Calculated properties

| compound | symmetry | case | theory | remark | work function φ [eV] |
|---|---|---|---|---|---|
| YTi2Al4 intermetallic | No. 139 | (100) slab, film thickness 3.4 Å | BLYP | - | 4.03 |
| Ni4Cu5 intermetallic | No. 139 | (110) slab, film thickness 10.5 Å | r2SCAN+rVV10 | - | 4.82 |
| WFe2Ni intermetallic | No. 119 | (100) slab, film thickness 5.4 Å | SOGGA | - | 4.69 |
| RuRh4Pt4 intermetallic | - | (100) thin film, thickness ≈ 8 Å, indices referred to the ordered cell | DFT-PBEsol | - | 4.93 |
| Y4Ag2InGa intermetallic | No. 166 | (11-20) slab, film thickness 5.1 Å | DFT-r2SCAN | - | 3.52 |
| HfTa2Mn3 intermetallic | - | (110) thin film, ca. 9 Å thick, outermost manganese exchanged for cobalt | DFT-r2SCAN | - | 4.41 |
| tungsten tin sulfide (WSnS4) | No. 59 | ultrathin sheet, 3L | vdW-DF3-opt1 | - | 6.09 |
| Ta4CS5 | No. 12 | (100) slab, film thickness 7.3 Å | DFT-r2SCAN | doubtful | 4.16 |
| barium tantalum arsenide (Ba2TaAs3) | No. 63 | (100) slab, film thickness 19.2 Å | r2SCAN+SOC | - | 2.00 |
| scandium tin oxide (Sc3SnO) | No. 127 | (101) slab, film thickness 12.7 Å | r2SCAN+rVV10 | - | 3.04 |
| Sc2Zn | I4/mmm | (100) surface, 6.5 Å film | HISS | - | 3.34 |
| Y2ZnAl intermetallic | No. 123 | (110) slab, film thickness 7.5 Å | HSE12+SOC | - | 3.71 |